Calculated properties

hybrid DFT (HSE06) predicts that WSb<sub>2</sub> (space group I4/mcm) has a calculated band gap of 0.00 eV.

N12-SX gives LT-TiPtGe (-3% isotropic strain within the (110) plane) a calculated band gap of 1.55 eV.

HISS+SOC predicts that SrLaAg<sub>2</sub>Si<sub>2</sub> (space group P-3m1) has a calculated band gap of 0.00 eV.

OFR2 predicts that ordered Cd<sub>0.5</sub>Zn<sub>0.5</sub>S<sub>0.25</sub>Te<sub>0.75</sub> (space group Pm) (same cell size and shape as Hg<sub>2</sub>Zn<sub>2</sub>STe<sub>3</sub>) has a calculated band gap of 0.17 eV.

DFT-PBEsol gives RuRh<sub>2</sub>In<sub>2</sub>Ga (space group I4/mmm) a calculated band gap of 0.00 eV.

HSEsol predicts that NaSrInF<sub>6</sub> (space group P312) (under 2.5 GPa pressure) has a calculated band gap of 7.79 eV.

Measurements on Ga2O3 (R-3c) find a band gap of 5.1 eV (α, corundum). hybrid DFT (HSE06) predicts that α-gallia (space group R-3c) has a calculated band gap of 4.56 eV.

hybrid DFT (HSE06) gives Al6PAs4Sb (space group Pmm2) a calculated band gap of 1.67 eV.